Simulation summary

compound & space group & case & theory & result & lab value \\
\hline
Fe$_{4}$Co (110) & I4/mmm & - & r2SCAN & r²SCAN adsorption energy E$_{ads}$ of molecularly adsorbed H$_{2}$ -0.35 eV & - \\
CoRu$_{3}$ (10$\bar{1}$0) & P6$_{3}$/mmc & - & r2SCAN & specific surface energy 2.84 J/m² & - \\
BaSnS$_{3}$ & Pnma & - & HSE06 & calculated minimum direct band gap 2.01 eV; calculated band gap including spin-orbit coupling 1.77 eV; density 4.73 g/cm^3; energy relative to the most stable decomposition products 24 meV per atom & BaSnS3 (monoclinic): density 4.14 g/cm³ (experimental) \\
Ag$_{2}$ZnSiSe$_{4}$ & I$\bar{4}$ & - & HSE06 with spin-orbit coupling where it matters, averaged at 300 K, over all directions & avg. m$_{h}$* at the HSE06 level 0.96 m_0 & - \\
CaBi$_{2}$Te$_{4}$ & R$\bar{3}$m & - & r2SCAN+rVV10 & bulk modulus B 31 GPa & - \\
Pb$_{8}$Zr$_{5}$Ti$_{3}$O$_{24}$ & Pm & Sb-on-Ti substitution (Sb$_{Ti}$) & r2SCAN, against HSE06's band edges & depth of the donor charge transition level from the CBM 0.96 eV; acceptor level position above E$_{v}$ 2.67 eV; depth of the defect's deepest level from the nearer band edge 0.96 eV; photon energy ħω_max at the maximum of the defect emission band 2.16 eV; classical energy barrier to non-radiative capture at the defect 1.47 eV & - \\
Ni$_{13}$Al$_{4}$Sb$_{2}$Si$_{2}$O$_{28}$ & C2/m & - & r2SCAN+U & density 5.21 g/cm^3; energy relative to the most stable decomposition products 40 meV per atom & - \\
ThAl12 & I4/mmm & (101) surface & r2SCAN & specific surface energy 1.03 J/m² & - \\